Rh2 Ta3 V3 (No. 155), neutral Ta vacancy, calculated in a cell of 32 atoms
functional: HISS
density of states within about 0.4 eV of the Fermi level: 0.516 states/eV per atom

V3N2 (R-3c), neutral V vacancy, 40-atom cell
functional: r2SCAN+rVV10
density of states within about 0.4 eV of the Fermi level: 0.568 states/eV per atom

Co1 In5 Yb1 (No. 123), neutral In vacancy (12-fold site), calculated in a cell of 28 atoms
functional: r2SCAN
remark: doubtful: the average over energy may be far from the value at the Fermi level itself, and can even change the other way
density of states within about 0.4 eV of the Fermi level: 1.493 states/eV per atom

Ca2 Ga1 P3 Pt7 (No. 22), Se on the P site (4-fold site), sublattice concentration 1/12
functional: r2SCAN
density of states within about 0.4 eV of the Fermi level: 0.298 states/eV per atom

Co1 Ni3 Si4 Ti4 (No. 6)
functional: LDA
density of states within about 0.4 eV of the Fermi level: 0.671 states/eV per atom

Pt2Al3 (P-3m1), Pb substituting for Pt, 1 in 18
functional: HSE06
density of states within about 0.4 eV of the Fermi level: 0.137 states/eV per atom

Al1 Au2 Sc3 Zn3 (No. 8)
functional: PBEsol
density of states within about 0.4 eV of the Fermi level: 0.610 states/eV per atom

BaSr2RhO5 (Immm), In substituting for Rh, 1 in 4
functional: PBEsol
density of states within about 0.4 eV of the Fermi level: 0.365 states/eV per atom
spin polarisation near the Fermi level: -36.97 %
net spin moment of the cell: 3.625 μB
largest spin moment on one atom: 0.813 μB

K1 Ni2 Se1 Te1 (No. 63)
functional: LDA
density of states within about 0.4 eV of the Fermi level: 0.922 states/eV per atom

rock-salt ScS (No. 225)
functional: PBEsol
density of states within about 0.4 eV of the Fermi level: 0.509 states/eV per atom

NbVMo8Si6 (C2)
functional: TM
density of states within about 0.4 eV of the Fermi level: 0.633 states/eV per atom

Co1 Ni1 Pd1 (No. 156)
functional: PBEsol
density of states within about 0.4 eV of the Fermi level: 1.195 states/eV per atom
spin polarisation near the Fermi level: -60.32 %
largest spin moment on one atom: 1.852 μB

Ni3 Pd5 Se8 (No. 12)
functional: vdW-DF-cx
density of states within about 0.4 eV of the Fermi level: 0.633 states/eV per atom

Ge6 Y5 (No. 65)
functional: PBEsol
density of states within about 0.4 eV of the Fermi level: 0.449 states/eV per atom

Ga3 Mg3 Pd1 Pt2 (No. 157), neutral Ga-on-Pt antisite defect, calculated in a cell of 27 atoms
functional: OFR2
density of states within about 0.4 eV of the Fermi level: 0.344 states/eV per atom

Ti2TaGe6 (C222)
functional: r2SCAN
density of states within about 0.4 eV of the Fermi level: 0.324 states/eV per atom